Ag3InGa2Se6 (I-4), (105) surface / r2SCAN+rVV10 / surface energy per unit area 0.50 J/m^2
LuPtSn(1 1 0) surface (F-43m) / r2SCAN / surface energy per unit area 1.28 J/m^2
Mg3Sb2(1 0 1) surface (P2/m) / r2SCAN / surface energy per unit area 0.45 J/m^2
Nd3MoCr2B12(0 2 1) surface (C2/m) / r2SCAN / surface energy per unit area 2.43 J/m^2
MgSi3P2(1 0 3) surface (I-4m2) / r2SCAN (remark: may be polar) / surface energy per unit area 1.07 J/m^2
NaSnCl3 (R3c), (11-20) surface / r2SCAN+rVV10 / surface energy per unit area 0.23 J/m^2
KSb3S5(0 1 0) surface (P2_1/c) / r2SCAN+rVV10 / surface energy per unit area 0.30 J/m^2
calcite-type CrBO3(10-14) surface / r2SCAN / surface energy per unit area 1.21 J/m^2
MnSnN2(0 1 0) surface (Pna2_1) / r2SCAN / surface energy per unit area 1.37 J/m^2
chalcopyrite CuBSe2(1 1 0) surface (I-42d) / r2SCAN / surface energy per unit area 0.28 J/m^2
RbTlGa2Te3(1 1 1) surface (C2/m) / r2SCAN+rVV10 / surface energy per unit area 0.37 J/m^2
Rb6MnInO6 (P21), (010) surface / r2SCAN (remark: may be polar) / surface energy per unit area 0.43 J/m^2
CaMn4O5(0 0 1) surface (I4/m) / r2SCAN+U / surface energy per unit area 0.74 J/m^2
Mg4VO5 (I4/mmm), (110) surface / r2SCAN+U / surface energy per unit area 1.14 J/m^2
TiNb3Te3I5 (R3m), (11-23) surface / r2SCAN+rVV10 (remark: may be polar) / surface energy per unit area 0.45 J/m^2
In2AlF9(01-12) surface (P321) / r2SCAN / surface energy per unit area 0.91 J/m^2